Computed values

compound & system & method & remark & singlet–triplet electronic energy gap (ES − ET) [eV] \\
\hline
gaseous W(O)H2 & name: dihydridooxotungsten & ωB97M-V//ωB97X-D3(BJ) & the singlet is spin-contaminated, so the true gap is probably about twice this & 0.30 \\
gaseous CuBr2⁺ & triplet, cation of: copper dibromide & ωB97M-V//ωB97X-D3(BJ) & the singlet is spin-contaminated, so the true gap is probably about twice this; a ground state's spin is unsure & 0.03 \\
gaseous MoF3Cl & name: chlorotrifluoromolybdenum & r2SCAN-D4//ωB97X-D3(BJ) & the singlet is spin-contaminated, so the true gap is probably about twice this & 0.45 \\
gaseous Sb(CF3) & name: (trifluoromethyl)antimony & B2GP-PLYP-D3(BJ)//ωB97X-D3(BJ) & the singlet is spin-contaminated, so the true gap is probably about twice this & 0.32 \\
gaseous MoSCl⁺ & triplet, cation of: chlorosulfidomolybdenum & PBE0-D3(BJ)//ωB97X-D3(BJ) & the singlet is spin-contaminated, so the true gap is probably about twice this & 0.38 \\
gaseous IrOF4⁻ & triplet, anion of: tetrafluorooxoiridium & r2SCAN-D4//ωB97X-D3(BJ) & the singlet is spin-contaminated, so the true gap is probably about twice this & 0.28 \\
gaseous RhS⁻ & triplet, anion of: rhodium monosulfide & r2SCAN-D4//ωB97X-D3(BJ) & the singlet is spin-contaminated, so the true gap is probably about twice this & 0.25 \\
gaseous Sc(MeCp) & name: (methylcyclopentadienyl)scandium & ωB97M-V//ωB97X-D3(BJ) & the singlet is spin-contaminated, so the true gap is probably about twice this & 0.11 \\
gaseous Ti(NMe2)⁻ & triplet, anion of: (dimethylamido)titanium & ωB97M-V//ωB97X-D3(BJ) & the singlet is spin-contaminated, so the true gap is probably about twice this & 0.40 \\
gaseous RuF2(CO) & name: carbonyldifluororuthenium & PBE0-D3(BJ)//ωB97X-D3(BJ) & the singlet is spin-contaminated, so the true gap may differ much & 0.25 \\
gaseous TiF⁻ & triplet, anion of: titanium monofluoride & B2GP-PLYP-D3(BJ)//ωB97X-D3(BJ) & the singlet is spin-contaminated, so the true gap is probably about twice this & 0.44 \\
gaseous CoCp(CO) & name: carbonyl(cyclopentadienyl)cobalt & B2GP-PLYP-D3(BJ)//ωB97X-D3(BJ) & the singlet is spin-contaminated, so the true gap is probably about twice this & 0.45 \\